Computed values

Mg6Ga5N (R-3c, rhombohedral); SOGGA (remark: doubtful: it includes the strain energy of another functional's geometry); formation energy per atom -0.23 eV atom⁻¹
AgInSn3 (C2/m, monoclinic), (110) surface plane, 12.7 Å film; r²SCAN+SOC (remark: doubtful: it includes the strain energy of another functional's geometry); surface energy per unit area 0.41 J/m²